Computed values

| Compound | System | Functional | Remark | Ge-Br separation at the saddle point (bond formed in the reaction) [Å] | Ge···Ge separation in the transition state, a bond that is broken [Å] | Lower bound on the imaginary-mode wavenumber of the transition state [cm-1] |
|---|---|---|---|---|---|---|
| Ge(100)(2×1)-H, one H atop each dimer atom | etch step (*Ge)2GeBr2 + Br(g) → (*Ge)GeBr3 + *Ge• (Br• breaking the Ge-Ge back bond; once the site has reacted with 1 HBr), 1.28 nm² supercell | r2SCAN+rVV10 | its electronic state is in doubt; the saddle covers only part of the step | 3.17 | 2.49 | 39 |